DFT results

Within r²SCAN shifted to the HSE06 gap, Na3ScAl2Se6 in C2/m, No. 12 is found to have a refractive index n for 589 nm light polarised normal to (001) of 2.46, an a-axis refractive index at 589 nm of 2.70 and a nb(589 nm) of 2.70. Within r²SCAN shifted to the HSE06 gap, K5OsO6 in C2/m is found to have a nb(589 nm) of 1.43, a refractive index at 589 nm in a direction 17° from the a axis of 1.88 and a RI at 589 nm (38° from the c axis) of 2.20. C9H6N2O5 in P-1, No. 2 was studied in r²SCAN+rVV10 shifted to the HSE06 gap, where its n (λ = 589 nm, E at 45° to b) equals 1.49, its refractive index at 589 nm in a direction 37° from the a axis equals 1.99 and its RI at 589 nm (51° from the c axis) equals 2.31. C13H15N3O2 in P-1, No. 2 was studied in r²SCAN+rVV10 shifted to the HSE06 gap, where its refractive index at 589 nm in a direction 12° from the a axis equals 1.56, its n (λ = 589 nm, E at 38° to b) equals 1.85 and its RI at 589 nm (25° from the c axis) equals 2.12.